diamond cubic Si [Fd-3m, No. 227], complex formed by a single vacancy and a fluorine interstitial, charge 0, spin 1/2, about Cs symmetry, nucleus: Si with 4 Si at 2.35 to 2.36 Å, 5.82 Å from the atom with the most spin; DD-PBE0 on HSE06 geometries (remark: the isotropic part lacks core polarization); isotropic ²⁹Si hyperfine parameter A_iso: -21.2 MHz; axial spin-dipolar term b of the ²⁹Si A-tensor (A∥ = a_iso + 2b): -2.03 MHz
ligand-exchange reaction [Cu(C3H4N2)(H2O)3]⁺ + C3H4N2 → [Cu(C3H4N2)2]⁺ + 3 H2O in aqueous solution, ligand, in any protonation state: pyrazole; ωB97M-V/SMD//B3LYP-D4 with 12 explicit outer waters plus a DLPNO-CCSD(T) correction found without them (remark: the same calculation in ωB97M-V/SMD missed its lab check; the method's mean absolute error on like measurements is 2.3 log units); log K for binding at 25 °C: 4.2
pristine Ag(111), ordered monolayer of the thiol C4H10S (R-SH → RS* + ½ H2, R = butyl), molecules packed at 4.63 per nm², 1 to a cell; r2SCAN+rVV10 on rev-vdW-DF2 geometries (remark: not checked against measurements); Φ_bare: 4.53 eV
slab model of the monoclinic ZrO2 (110) surface (P21/c, free-standing, 8 cation layers), double-sided NH3 adsorption, 1 per side per 39 Å² cell; PBEsol on r2SCAN+rVV10 geometries (remark: not checked against measurements); γ_surf (mean of both faces, relative to the crystal and free NH3 at 0 K): 0.8 J m-2; formation energy relative to monoclinic P21/c bulk and gas-phase NH3 at 0 K: 239.3 meV per cation; mean NH3 uptake energy per molecule, relative to the adsorbate-free film (negative if downhill): -1.387 eV
rearranged bare monoclinic HfO2(001) after replacement of 2.8 O/nm² with 2 Br each, reaction O(surface) + Br2(g) → 2 Br(surface) + 1/2 O2(g), surface unit cell of 1.05 nm²; HSE06//r2SCAN+rVV10 (remark: not checked against measurements; a rebuilt layer, which a real surface needn't reach); cumulative average reaction energy up to this coverage, starting from zero: -0.03 eV
gas-phase dissociative ionization e⁻ + Me-amd → CH3NCCH3 + NMe⁺ (rearranged) + 2 e⁻, parent molecule: the neutral radical of the N,N'-dimethylacetamidinato ligand; CCSD(T)//ωB97X-D3(BJ) (remark: not checked against measurements); thermochemical onset at 0 K: 11.02 eV
a-InGaO (In:Ga = 2:1), O atom (bonded to 3 In at 2.08 to 2.11 Å), undefected host, quenched structure no. 2; r2SCAN with semicore states (remark: such values missed their lab check; a learned potential made the glass); ¹⁷O QCC (C_Q): 4.18 MHz
saddle point for the gas-phase SiHCl3 + SiH3N(CH3)2 → SiCl3N(CH3)2 + SiH4 ligand-exchange reaction, singlet PES; ωB97X-D3(BJ); distance between the Si and H atoms of the bond being made: 1.64 angstrom; Mayer bond order of the forming Si-H bond: 0.53
a-SiO2 (normal density, bond-switching model), one H2 molecule, most stable location in one simulation box, center-to-nearest-atom distance in undisturbed glass: 2.81 Å, shortest contact: H···O 2.57 Å; r2SCAN+rVV10 (remark: not checked against measurements; the glass is a bond-switching model); solution energy E_sol (gas-phase reference, negative = bound): -0.12 eV; zero-point correction to the dissolution energy: 0.08 eV
CsK2 [P63/mmc, No. 194], r2SCAN-relaxed structure; HSE06 + Boltzmann transport with a constant mean free path (remark: not checked against measurements); Δρ_⊥/ρ_0 (orbital, averaged over three axes, Bλ = 100 T·nm): 6.0 %; Δρ_⊥/ρ_0 (orbital, averaged over three axes, Bλ = 1000 T·nm): 110 %; orbital LMR at B × MFP = 100 T nm (mean of three axes): 3.0 %; orbital LMR at B × MFP = 1000 T nm (mean of three axes): 38 %
gas-phase dissociative electron attachment e⁻ + RuMe3 → RuMe2 + CH3⁻; B2GP-PLYP-D3(BJ)//ωB97X-D3(BJ) (remark: not checked against measurements); thermochemical onset at 0 K: 2.52 eV
gaseous H3PO3, name: phosphonic acid; ωB97M-V//ωB97X-D3(BJ); O 2p contribution to the orbital from which the electron is removed in vertical ionisation: 92 %; r.m.s. radius of the orbital that loses an electron on vertical ionisation: 1.3 angstrom